Calculated properties

Task: estimate the r2SCAN meta-GGA result for RbBiOTe in R3m.
Answer: lowest optical phonon frequency at Γ (imaginary shown as negative) -54.83 cm-1 and long-wavelength index of refraction (isotropic average) 2.958

Task: estimate the DFT-LDA result for HfTi2Pt4P4 in #121.
Answer: calculated energy band gap 0.70 eV

Q: What does r2SCAN meta-GGA give for SiGe3O8 in P-4 (-2.4% biaxial strain in the (001) plane) (remark: without LO-TO splitting)?
A: The top zone-centre optical mode is 1048 cm-1.

Q: What does DFT-LDA give for Cs3RbAu2P2 in #6?
A: The orientationally averaged effective hole mass (harmonic average) is 0.882 mₑ.

Q: What does LAK give for Ta5Pd2 in I4/mmm?
A: The calculated energy band gap is 0.00 eV.

Q: What does HISS give for delafossite PdCoO2?
A: The lowest optical phonon frequency at Γ (imaginary shown as negative) is 176.9 cm-1.

Task: estimate the OFR2 result for Zr4Te3Se5 in #8.
Answer: calculated energy band gap 0.00 eV

Q: What does r2SCAN meta-GGA give for NbW4 in #139?
A: The c-axis resistivity scaling figure of merit (ρ0λ) is 14.44 10⁻¹⁶ Ω m².

Q: What does PET-OMat-S (machine-learned potential) give for MgHg3STe3 in Amm2?
A: The V/N is 33.7 Å3/atom.

Task: estimate the optB88-vdW result for SrPt2Al in R-3m.
Answer: E_form -0.97 eV/atom

Q: What does DFT (PBEsol) give for InAl4P4Sb in #160 (-3% uniaxial strain parallel to [11-20]) (remark: without LO-TO splitting)?
A: The top zone-centre optical mode is 445 cm-1.

Task: estimate the r2SCAN meta-GGA result for stannite-type CZTSe (-2.4% uniaxial strain parallel to [110]).
Answer: elastic strain energy 3.169 meV/atom and stress along the uniaxial loading direction (positive for tension) -1.849 GPa